First-principles data

We ran rev-vdW-DF2 on rhombohedral SnGe<sub>6</sub>Se<sub>3</sub>Te<sub>4</sub> (#160) and found that its formation energy from the elements is -0.18 eV atom⁻¹.

When hexagonal CoCuAl<sub>6</sub> (#187) is calculated with r2SCAN (remark: doubtful), the average DOS within approximately ±0.2 eV of the Fermi level is 0.357 states/eV per atom.

When Sc3Te2Se2 (C2/m) is calculated with mBEEF, the average DOS within approximately ±0.2 eV of the Fermi level is 0.353 states/eV per atom.

When C2H4N2O2 (P21/c) is calculated with HLE17, the electron band mass is 2.17 m_e.

When orthorhombic Au<sub>3</sub>Ga (#71) is calculated with r2SCAN, the calculated band gap is 0.00 eV.

We ran HSE12s on RuAu7 (I4/mmm) and found that its average DOS within approximately ±0.4 eV of the Fermi level is 0.391 states/eV per atom and its largest local magnetic moment (spin contribution) is 2.228 Bohr magnetons.

We ran r2SCAN on orthorhombic Ir<sub>2</sub>AlB (#63) and found that its formation energy from the elements is -0.61 eV atom⁻¹.

We ran optPBE-vdW on monoclinic AsS<sub>2</sub> (#12) (-1% uniaxial strain along [010]) and found that its volume is 24.3 A^3/atom.

When tetragonal NiPtCuAl<sub>5</sub> (#99) is calculated with LDA, the average DOS within approximately ±0.2 eV of the Fermi level is 0.346 states/eV per atom.

We ran r2SCAN on tetragonal Lu<sub>2</sub>FeIn (#123) (on the lattice of Sc2FeIn) and found that its average DOS within approximately ±0.2 eV of the Fermi level is 0.367 states/eV per atom and its mean Fermi velocity ⟨v<sub>F</sub>⟩ is 5.176 10⁵ m/s.

We ran LDA on monoclinic LiSeAsTe (#8) (remark: doubtful: it includes the strain energy of another functional's geometry) and found that its formation energy from the elements is -0.39 eV atom⁻¹.

We ran rVV10 on ZrTaVMoS8 (Pmm2) and found that its total magnetic moment per atom is 0.09 μB per atom.